First-principles data

interstitial H at the Σ11 (113)[1-10] symmetric tilt grain boundary in fluorite CoSi2, solute coverage 2.13 atoms/nm²; r2SCAN meta-GGA; shortest hydrogen-cobalt distance: 1.52 angstrom; shortest hydrogen-silicon distance: 1.77 angstrom; GB expansion along the plane normal, referenced to the clean GB: 0.05 angstrom